compound & space group & case & method & remark & result & observed \\
\hline
Mn2TiS4 & C2/m, monoclinic & - & HSE06 & - & mean density of states in a window of roughly ±0.2 eV centred on EF 0.249 states/eV per atom; near-EF spin polarization 70.70 %; largest atomic spin magnetic moment 3.879 μB & - \\
gamma-Mg2SiO4 & - & cobalt on the magnesium site (CoMg), substituted fraction x = 1/16 & r2SCAN+rVV10 & - & total magnetization of the cell 3 μB; largest atomic spin magnetic moment 2.603 μB & - \\
Sr2CaAg2Al7 & C2/m, monoclinic & zinc on the aluminum site (ZnAl) (6-fold site), substituted fraction x = 1/21 & r2SCAN+SOC & doubtful: it includes the strain energy of another functional's geometry & ΔE_sub 0.2 eV & - \\
Hg5ZnS3Se3 & P3m1, trigonal & antimony on the selenium site (SbSe) (site 1 of 3), substituted fraction x = 1/9 & r²SCAN & - & ΔE_sub 1.4 eV & - \\
PtNi2Cu3(11-20) slab & P3m1, trigonal & film thickness 6.5 Å & r²SCAN & doubtful & vacuum work function 4.6 eV & - \\
CdSnZn2O4 & Pm, monoclinic & neutral antisite zinc on the tin sublattice (ZnSn), 32-atom supercell & r2SCAN+D3(BJ) & doubtful: a label or description may not fit the structure that was computed & computed largest spacing between adjacent energy levels near the Fermi level 1.734 eV; computed energy separation between the highest filled and lowest empty states 1.734 eV & - \\
AuZn5(10-10) slab & P-62m, hexagonal & film thickness 12.4 Å & vdW-DF-C09 & - & mean density of states in a window of roughly ±0.2 eV centred on EF 0.222 states/eV per atom & - \\
MgSc4C2S & P-6m2 & neutral Sc vacancy (6-fold site), 32-atom cell & r²SCAN & - & average outward relaxation of the first-neighbor shell around the defect 0.096 Å; largest atomic shift in the host crystal 0.185 Å & - \\
UPt3 & P63/mmc & - & PBEsol+SOC & doubtful & net magnetic moment μ 0.2 μB/atom & - \\
CsRbBi2H2 & P1 & - & r²SCAN & doubtful & volume per atom 36 Å³/atom & - \\
fcc Fe & - & substitutional aluminum (AlFe), substituted fraction x = 1/27 & PBEsol & doubtful & ΔE_sub -0.9 eV & - \\
Ga3NPAs & P3m1 & neutral P vacancy (site 1 of 2), 48-atom cell, from the pure elements & r²SCAN & doubtful & defect formation energy 3.2 eV & - \\
Ru2Al3 & Fmmm, orthorhombic & - & r²SCAN & - & lattice parameter along the a axis 4.350 Å; unit cell dimension b 4.351 Å; c-axis length 14.28 Å; mass density 6.957 g/cm^3; mean NN distance 2.541 Å; average distance from Al to its 14 nearest neighbors 2.776 Å & - \\
SrPbSe2(110) slab & P4/mmm, tetragonal & film thickness 9.2 Å & PBEsol & - & CBM depth below vacuum 3.4 eV & - \\
Pb3O4(100) slab & Pbam, orthorhombic & film thickness 17.0 Å & vdW-DF3-opt1 & - & CBM depth below vacuum 4.9 eV & - \\
Ca2ZnTeO6 & R3 & Sc substituting for Ca (site 1 of 2), 1 in 6 & HSE06 & - & computed largest spacing between adjacent energy levels near the Fermi level 2.650 eV; computed energy separation between the highest filled and lowest empty states 0.000 eV & - \\
SnSeTe & - & iron on the tin site (FeSn) in a sheet, substituted fraction x = 1/8 & rev-vdW-DF2 & - & ΔE_sub -0.1 eV & - \\
B2 NiAl & Pm-3m & Ti substituting for Ni, 1 in 16 & r²SCAN & - & mean density of states in a window of roughly ±0.4 eV centred on EF 0.480 states/eV per atom; near-EF spin polarization -5.15 %; total magnetization of the cell 2.37 μB; largest atomic spin magnetic moment 1.022 μB & - \\
RhTeBr & P3m1, trigonal & 2D slab, 3-layer & r2SCAN+D3(BJ) & - & cleaving energy 0.4 J/m^2 & - \\
BaMgAsF & P4/nmm, tetragonal & - & r²SCAN & - & volume per atom 23 Å³/atom & - \\
La2RuPt3As4 & P-4m2, tetragonal & neutral lanthanum vacancy (VLa), 30-atom supercell & HSE06 & - & mean density of states in a window of roughly ±0.4 eV centred on EF 0.375 states/eV per atom & - \\
vacancy-ordered double perovskite Rb2SnCl6 & - & - & HSE06 & - & heat of formation -1.6 eV per atom & formation enthalpy -1529 kJ/mol (single crystal, 298 K) \\
MgGeSb2(11-20) slab & P3m1, trigonal & film thickness 8.9 Å & r²SCAN & - & computed minimum direct energy gap 0.174 eV & - \\
Cs2TlAs & P21/m, monoclinic & - & HSE06 & - & computed largest spacing between adjacent energy levels near the Fermi level 0.404 eV; computed energy separation between the highest filled and lowest empty states 0.404 eV & - \\